DFT-PBEsol run on monoclinic (P21/c) ZrO2 with La on 3.12% of the cation sites, Al on 3.12% of the cation sites and compensating vacancies on 1.56% of the O sites, stress-free, one quasi-random Zr30LaAlO63 cell (remark: not checked against measurements) finished: orientationally averaged ε∞ = 5.23
DFT (LDA) run on Y-doped tetragonal (P42/nmc) Hf₀.₅Zr₀.₅O₂ with Y on 6.25% of cation sites and compensating vacancies on 1.56% of O sites, clamped to the polar phase's (001) plane at -1% biaxial strain, in its own lowest orientation, one quasi-random Hf15Zr15Y2O63 cell (remark: not checked against measurements) finished: orientationally averaged ε∞ = 5.32
DFT (LDA) run on monoclinic (P21/c) ZrO2 with Gd on 3.12% of the cation sites and Nb on 3.12% of the cation sites, stress-free, one quasi-random Zr30GdNbO64 cell (remark: not checked against measurements) finished: orientationally averaged ε∞ = 5.34
DFT (LDA) run on t-phase (P42/nmc) ZrO₂ with an uncompensated O-vacancy concentration of 1.56% of O sites, clamped to the polar phase's (001) plane at +2% biaxial strain, in its own lowest orientation, Zr32O63 cell (remark: not checked against measurements; the tetragonal cell is distorted, and is tetragonal only on average) finished: orientationally averaged ε∞ = 5.43
DFT-HSE06 run on Pca2₁ Hf₀.₅Zr₀.₅O₂ with 6.25% Be on cation sites, compensated by vacancies on 3.12% of O sites, stress-free, one quasi-random Hf15Zr15Be2O62 cell (remark: not checked against measurements) finished: orientationally averaged ε∞ = 4.38
r2SCAN+rVV10 run on cation-anion co-doped m-ZrO₂ (P21/c), Al on 3.12% of cation sites, F on 1.56% of anion sites, stress-free, one quasi-random Zr31AlO63F cell (remark: not checked against measurements) finished: orientationally averaged ε∞ = 4.80
r2SCAN+rVV10 run on Be-doped tetragonal (P42/nmc) Hf₀.₅Zr₀.₅O₂ with Be on 3.12% of cation sites and compensating vacancies on 1.56% of O sites, clamped to the polar phase's (111) plane at -2% biaxial strain, in its own lowest orientation, one quasi-random Zr16Hf15BeO63 cell (remark: not checked against measurements; the tetragonal cell is distorted, and is tetragonal only on average) finished: orientationally averaged ε∞ = 4.80
DFT-PBEsol run on Hf₀.₅Zr₀.₅O₂ in the tetragonal P42/nmc phase with 6.25% germanium substitution on the cation sublattice, clamped to the polar phase's (001) plane at -1% biaxial strain, in its own lowest orientation, one quasi-random Hf15Zr15Ge2O64 cell (remark: not checked against measurements) finished: orientationally averaged ε∞ = 5.30
DFT-HSE06 run on monoclinic (P21/c) HfO₂ with Gd on 6.25% and Sc on 6.25% of cation sites and compensating vacancies on 3.12% of O sites, stress-free, one quasi-random Hf28Gd2Sc2O62 cell (remark: not checked against measurements) finished: orientationally averaged ε∞ = 4.18
DFT-PBEsol run on polar orthorhombic (Pca21) HfO2 with Te on 6.25% of the cation sites, stress-free, one quasi-random Hf30Te2O64 cell (remark: not checked against measurements) finished: orientationally averaged ε∞ = 5.31
DFT-PBEsol run on monoclinic HfO₂ (P21/c) alloyed with La and Ta at 3.12% and 3.12% of the metal sites, respectively, stress-free, one quasi-random Hf30LaTaO64 cell (remark: not checked against measurements) finished: orientationally averaged ε∞ = 4.99
DFT (LDA) run on Yb-doped tetragonal (P42/nmc) ZrO₂ with Yb on 18.8% of cation sites and compensating vacancies on 4.69% of O sites, stress-free, one quasi-random Zr26Yb6O61 cell (remark: not checked against measurements; the tetragonal cell is distorted, and is tetragonal only on average; nearer to cubic than to tetragonal) finished: orientationally averaged ε∞ = 5.31
DFT-PBEsol run on Hf₀.₅Zr₀.₅O₂ in the tetragonal P42/nmc phase with 9.38% cerium substitution on the cation sublattice, stress-free, one quasi-random Zr15Hf14Ce3O64 cell (remark: not checked against measurements) finished: orientationally averaged ε∞ = 5.66
DFT-r2SCAN run on Er-doped tetragonal (P42/nmc) ZrO₂ with Er on 18.8% of cation sites and compensating vacancies on 4.69% of O sites, stress-free, one quasi-random Zr26Er6O61 cell (remark: not checked against measurements; the tetragonal cell is distorted, and is tetragonal only on average; nearer to cubic than to tetragonal) finished: orientationally averaged ε∞ = 4.85
DFT-r2SCAN run on N-doped tetragonal (P42/nmc) HfO₂ with N on 3.12% of anion sites and charge-compensating O vacancies on 1.56% of O sites, clamped to the polar phase's (111) plane at +2% biaxial strain, in its own lowest orientation, Hf32O61N2 cell (remark: not checked against measurements; the tetragonal cell is distorted, and is tetragonal only on average) finished: orientationally averaged ε∞ = 4.78
DFT (LDA) run on monoclinic HfO₂ (P21/c) alloyed with Ti at 37.5% of the metal sites, stress-free, one quasi-random Hf20Ti12O64 cell (remark: not checked against measurements) finished: orientationally averaged ε∞ = 5.89
DFT-PBEsol run on polar orthorhombic (Pca21) HfO2 with La on 3.12% of the cation sites and F on 1.56% of the anion sites, stress-free, one quasi-random Hf31LaO63F cell (remark: not checked against measurements) finished: orientationally averaged ε∞ = 5.10
DFT-PBEsol run on tetragonal (P42/nmc) ZrO2 with Y on 12.5% of the cation sites and compensating vacancies on 3.12% of the O sites, with the dopants clustered on neighbouring sites, stress-free, Zr28Y4O62 cell finished: orientationally averaged ε∞ = 5.40
DFT-PBEsol run on ZrO₂ in the tetragonal P42/nmc phase with 3.12% silicon substitution on the cation sublattice, stress-free, one quasi-random Zr31SiO64 cell (remark: not checked against measurements) finished: orientationally averaged ε∞ = 5.53
DFT-HSE06 run on monoclinic Hf₀.₂₅Zr₀.₇₅O₂ (P21/c) alloyed with Ce at 6.25% of the metal sites, stress-free, one quasi-random Zr23Hf7Ce2O64 cell (remark: not checked against measurements) finished: orientationally averaged ε∞ = 4.51
DFT-PBEsol run on Y–Ce co-doped polar o-phase Hf₀.₅Zr₀.₅O₂ (Pca2_1) with Y on 12.5% and Ce on 6.25% of cation sites, compensated by vacancies on 3.12% of O sites, stress-free, one quasi-random Hf13Zr13Y4Ce2O62 cell (remark: not checked against measurements; the polar phase is strongly distorted; a more distorted form of the stress-free polar phase is lower) finished: orientationally averaged ε∞ = 5.32
DFT-r2SCAN run on monoclinic ZrO₂ (P21/c) alloyed with La and V at 6.25% and 6.25% of the metal sites, respectively, stress-free, one quasi-random Zr28La2V2O64 cell (remark: not checked against measurements) finished: orientationally averaged ε∞ = 4.97
DFT-PBEsol run on Ca-doped tetragonal (P42/nmc) ZrO₂ with Ca on 6.25% of cation sites and compensating vacancies on 3.12% of O sites, stress-free, one quasi-random Zr30Ca2O62 cell (remark: not checked against measurements; the tetragonal cell is distorted, and is tetragonal only on average; the cell is held, and may deform if free) finished: orientationally averaged ε∞ = 5.41
DFT (LDA) run on P42/nmc tetragonal Hf₀.₅Zr₀.₅O₂ containing 12.5% yttrium and 6.25% tungsten on the metal sites, stress-free, one quasi-random Hf13Zr13Y4W2O64 cell (remark: not checked against measurements; the tetragonal cell is distorted, and is tetragonal only on average; the atoms moved further after the cell was relaxed, which leaves some stress) finished: orientationally averaged ε∞ = 5.36